First-principles data

| crystal | symmetry | system | functional | remark | formation energy from the elements [eV per atom] |
|---|---|---|---|---|---|
| LaYAl2O6 | R32 | - | LDA | - | -3.77 |
| Sn2CGe | Cm | - | r²SCAN | - | 0.54 |
| ordered Ga0.5In0.5N | P4/mmm | - | GGA-PBEsol | - | 0.10 |
| Ca3Hf3Sn2C2 | P-4m2 | - | PET-MAD-S 1.6 (machine-learned potential) | - | -0.43 |
| ordered CdS0.5Se0.25Te0.25 | Pm | - | GGA-PBE | doubtful: it includes the strain energy of another functional's geometry | -0.56 |
| InGa3N4 | P3m1 | - | GGA-PBE | - | -0.23 |
| SnTiSe3Te | - | 2D sheet | PET-OMat-S (machine-learned potential) | - | -0.61 |
| PdNiSi2 | P21/m | - | LDA | - | -0.60 |